* diamond cubic Si in Fd-3m, interstitial Zr, charge +2, spin 1, about C3v symmetry, nucleus: Zr with 10 Si at 2.52 to 2.85 Å, part of the defect and with the most spin: DD-PBE0 on HSE06 geometries (remark: not checked against measurements) e²qQ/h (⁹¹Zr) -9.85 MHz
* SiI3 adsorbed on Si-terminated NiSi2(111): rev-vdW-DF2 (remark: some starts fell apart, so it may be short-lived) shortest Si(adsorbate)–Si(surface) bond length 2.36 Å, r(I–Si) within the adsorbate 2.49 Å